{"formula": "clean (0001) face of α-phase Al2O3", "case": "band of the rock of CH3 bonded to Si (mixed with the antisymmetric Si-C stretch of CH3 bonded to Si; the 2nd highest in wavenumber of 4 such; one mode per cell) at the reacting site after the step SiMe3Cl → SiMe3* + Cl*, computational cell 1.4 nm² in area", "xc": "rev-vdW-DF2", "remark": "not checked against measurements; other bonds also changed, which the equation doesn't show; the product may have lower forms", "infrared intensity (per cell, field normal to the surface) [km/mol]": 0.5}
{"formula": "aqueous species Cu(C4H4O5)(H2O)2⁻", "case": "T-shaped, singlet, ligand bound by 1 carboxyl O, protonated at alcohol O; ligand, in any protonation state: L-malate", "xc": "B3LYP-D4/C-PCM with 12 explicit outer waters", "mean bond length from Cu to the ligand's carboxyl O [Å]": 1.976, "mean bond length from Cu to water [Å]": 2.103, "number of hydrogen bonds donated to the outer waters": 3, "number of hydrogen bonds accepted from the outer waters": 8}
{"formula": "bare Ru(0001)", "case": "band of the symmetric C-H stretch of CH3 bonded to three Ru (one mode per cell) at the reacting site after the step AlMe2(OiPr) → AlMe(OiPr)* + Me*, 1.0 nm² cell", "xc": "r2SCAN+rVV10", "remark": "the product may have lower forms", "mean length of the stretching bonds [Å]": 1.119, "Cartesian force constant between the bond's two atoms (along the bond) [eV/Å²]": 24.1}
{"formula": "Sr-Nb co-doped m-ZrO2 (P21/c), 6.25 cat% Sr and 12.5 cat% Nb", "case": "cell and ions relaxed to zero stress, single Zr26Nb4Sr2O64 SQS cell", "xc": "HSE06 hybrid DFT", "remark": "not checked against measurements", "shortest edge of the pseudocubic cell [Å]": 5.167, "middle edge of the pseudocubic cell [Å]": 5.212, "longest edge of the pseudocubic cell [Å]": 5.327}
{"formula": "ordered Hf0.5Zr0.5O2", "sg": "No. 65", "case": "Pt atom occupying a Hf lattice site (Pt(Hf)), growth conditions chosen to minimise the dopant's formation energy, chemical potentials of 0 eV (Pt) and -9.21 eV (Hf) referenced to the elements", "xc": "r2SCAN with HSE06 band edges", "remark": "the host itself is unstable; the chemical potentials are unsure; not checked against measurements", "formation energy with Fermi level at valence band top (charge +2) [eV]": -1.01, "formation energy with Fermi level at valence band top (charge +1) [eV]": -0.37, "formation energy with Fermi level at valence band top (charge 0) [eV]": 0.68, "formation energy with Fermi level at valence band top (charge -1) [eV]": 3.92, "formation energy with Fermi level at valence band top (charge -2) [eV]": 7.31, "formation energy with Fermi level at valence band top (charge -3) [eV]": 11.75}
{"formula": "4H-SiC", "case": "C–O complex (C(i)–O(i)), total magnetic moment 1 μB for q = +1 and 0 μB for q = 0", "xc": "HSE06 hybrid DFT", "remark": "such energies were too low in their lab check", "vertical emission energy if radiative (electron capture at charge +1) [eV]": 0.53, "vertical photoionization energy (electron release from charge 0) [eV]": 2.01, "vertical emission energy if radiative (hole capture at charge 0) [eV]": 1.13, "vertical photoionization energy (hole release from charge +1) [eV]": 2.61}
{"formula": "amorphous oxide of In and Zn in the atomic ratio 5:1", "case": "O atom (bonded to 5 In; to 4 In without the defect; 3.92 Å from the defect) at interstitial H (charge -1; as a hydroxyl; nearest metals In at 2.6 Å, In at 2.6 Å, In at 2.7 Å, Zn at 2.9 Å and In at 2.9 Å)", "xc": "r2SCAN meta-GGA", "remark": "not checked against measurements; a learned potential made the glass; it may ionize in a larger cell; metals trap two of the electrons, and in HSE06 such forms are almost never as stable as charge +1; includes a lasting rearrangement of the glass; without the cell's charged background, about 0.2 eV higher per unit of positive charge; with the core hole its sign may differ", "initial-state O 1s binding-energy shift (relative to its element's mean in the defect-free film) [eV]": -0.07, "initial-state O 1s binding-energy shift (relative to the same atom without the defect) [eV]": 0.00}
{"formula": "cubic scandium nitride (ScN)", "sg": "No. 225", "case": "(110)[1-10] shear loading, all other σ_ij = 0", "xc": "r2SCAN meta-GGA", "remark": "past the first instability in r2SCAN", "lowest phonon frequency (over a small supercell's wavevectors without the translations, negative if imaginary, at 7% shear strain) [THz]": -4.04, "lowest phonon frequency (over a small supercell's wavevectors without the translations, negative if imaginary, at 14% shear strain) [THz]": -8.02, "lowest phonon frequency (over a small supercell's wavevectors without the translations, negative if imaginary, at 24.5% shear strain) [THz]": -10.05}
{"formula": "the reaction Ni(dmap)2* → Ni(dmap)* + dmap* on Al/Ni-terminated NiAl(110) precovered with 4.9 C2H5 per nm²", "case": "1.64 nm² cell, dmap: 1-dimethylamino-2-propoxide", "xc": "RPBE//rev-vdW-DF2", "remark": "the layer rearranges into a higher form than its reference, and a lower one may exist; the saddle is mainly another motion than the bond's breaking; DFT didn't follow the whole path; the reactant is unbound in this method, so this means little", "activation barrier from the adsorbed reactant [eV]": 2.42}
{"formula": "β-Si3N4(0001) bearing 6.0 NH2 groups and 6.0 NH groups per nm²", "case": "reaction N-WCl4* + NH3 + NH3 → N-WCl3(NH2)* + NH3·HCl (co-reactant's ligand exchange; following N-H* + WCl5 → N-WCl4* + HCl; the grafted W is bonded to one N of the surface; one surface proton has also moved), slab model with a 1.50 nm² lateral cell", "xc": "r2SCAN+rVV10", "remark": "this method missed its lab check on barriers", "activation barrier (from the adsorbed state) [eV]": 1.12, "transition-state energy (relative to the separated reactants) [eV]": -0.26, "reverse barrier (from an intermediate) [eV]": 0.58}
{"formula": "CuInP2S6-type monolayer of CuBiP2S6 in its polar form", "case": "the polar form is taken with its dipole pointing up, in an applied vertical field D/ε0, positive upward, atoms held fixed, steps are vacuum above minus below, without the applied field's own drop", "xc": "DFT (PBEsol)", "remark": "not checked against measurements", "electrostatic potential step at -2 V/nm [mV]": -780.8, "electrostatic potential step at -1 V/nm [mV]": -253.7, "electrostatic potential step at -0.4 V/nm [mV]": 62.4, "electrostatic potential step at 0 V/nm [mV]": 273.2, "electrostatic potential step at 0.4 V/nm [mV]": 484.0, "electrostatic potential step at 1 V/nm [mV]": 800.1}
{"formula": "amorphous oxide of In and Ga in the atomic ratio 2:1", "case": "17 O atoms (those within 4 Å of the defect) at an O vacancy with one H 2.8 Å away (charge -1; as H on metal; the missing O was bonded to 2 In and 2 Ga; the metals nearest to the vacant site are In at 1.8 Å, Ga at 1.9 Å, In at 2.2 Å, Ga at 2.5 Å and Ga at 3.6 Å)", "xc": "r2SCAN meta-GGA", "remark": "not checked against measurements; a learned potential made the glass; metals trap two of the electrons, and in HSE06 such forms are almost never as stable as charge +1; includes a lasting rearrangement of the glass; without the cell's charged background, about 0.2 eV higher per unit of positive charge", "mean initial-state O 1s binding-energy shift (relative to the same atoms without the defect) [eV]": 0.04}